Computed values

copper diffusion in bulk face-centered cubic aluminum was studied in RPBE (remark: the same calculation in r2SCAN missed its lab check), where its Arrhenius activation energy for diffusion, including any point-defect formation term equals 1.14 eV.
Within scalar-relativistic PBE0, an isolated pair of neutral P and Re atoms (lowest electronic state found, relative to the separate atoms) (remark: not checked against measurements; lacks spin-orbit coupling, which matters here) is found to have a V(r = 1.5 Å) of 8.883 eV, a V(r = 1.6 Å) of 3.495 eV, a V(r = 1.8 Å) of -1.806 eV and a V(r = 2 Å) of -3.182 eV.
The etch step (*Ge)2SiCl2 + HCl(g) → (*Ge)SiCl3 + *GeH (HCl breaking the Si-Ge back bond; once the site has reacted with 1 Cl2) on Si0.5Ge0.5(100)(2×1) with two Cl per dimer (one on each atom) (at the Si that starts bonded to Cl at 2.03, Cl at 2.09, Ge at 2.37 and Ge at 2.43 Å, whose 2.37 Å bond breaks, 1.22 nm² cell) was studied in HSE06-D3(BJ)//r2SCAN+rVV10 (remark: includes the strain of a crowded layer; its k-points omit Γ, so the gap may be too wide; one random arrangement of the alloy; other bonds change too), where its calculated gap between the highest occupied and lowest unoccupied levels of the thin slab with adsorbed products, including surface states equals 1.50 eV.
Within r2SCAN, a Ga atom (bonded to 4 O at 1.83 to 1.88 Å) (the higher in coupling of 2 such) in indium gallium oxide (amorphous, 1 In per 5 Ga) (defect-free, quenched sample 1) (remark: such values missed their lab check; a learned potential made the glass) is found to have a C_Q (e²qQ/h) of ⁷¹Ga of 22.6 MHz and a ηQ of 0.24.
Within rev-vdW-DF2, an ordered monolayer of the thiol C11H22S (R-SH → RS* + H*, R = undec-10-enyl, H* on a surface anion) on bare monoclinic HfO2(-111) (2.29 molecules per nm², 1 per cell) is found to have a number of tail bonds in the gauche conformation of 0 per cell, an average number of molecule–surface bonds of 2 per molecule and an average adsorbate–substrate bond length d(S–Hf) of 2.75 Å.
An O atom (bonded to 3 In and 1 Zn; 3.14 Å from the defect) at an O vacancy (charge 0; the missing O was bonded to 2 In and 2 Zn; nearest metals Zn at 1.7 Å, In at 1.8 Å, In at 2.0 Å, Zn at 2.4 Å and Zn at 3.1 Å) in amorphous In-Ga-Zn oxide (In:Ga:Zn = 5:1:6) was studied in HSE06 on r2SCAN geometries (remark: such values missed their lab check; a learned potential made the glass), where its ¹⁷O NMR quadrupolar coupling parameter C_Q equals -1.80 MHz.
Within transition-state theory on optB88-vdW//r2SCAN+rVV10, the reaction O-[C3H9Si]* + Zr(NMe2)4 → O-Zr(NMe2)3* + [C3H9Si]NMe2 (Zr(NMe2)4 = tetrakis(dimethylamido)zirconium) at a full inhibitor layer of (dimethylamino)trimethylsilane (bound by SiMe3(NMe2) + H* → SiC3H9* + C2H7N; 2.8 per nm²), less one molecule per cell, on amorphous SiO2 with 4.1 OH per nm² (1.45 nm² cell, gas at 10 Pa) (remark: not checked against measurements; one patch of a glass that a learned potential made; the slab has a lower form; with estimated vibrations) is found to have a log₁₀ of the net reaction rate per surface site (s⁻¹) at 150 °C, side reactions ignored of -21.9, a log₁₀ of the net reaction rate per surface site (s⁻¹) at 250 °C, side reactions ignored of -18.8 and a log₁₀ of the net reaction rate per surface site (s⁻¹) at 350 °C, side reactions ignored of -16.6.
an Cu atom occupying an Ta site in amorphous Ta50C25N25 (mean over sites) was studied in r2SCAN (remark: not checked against measurements; a learned potential made the glass; some hops differ from the host atom's; only 1 site gave a value; sites were chosen for an easy hop of the host's atom), where its relative activation energy for vacancy hopping vs Ta (barrier difference less binding) equals -0.51 eV.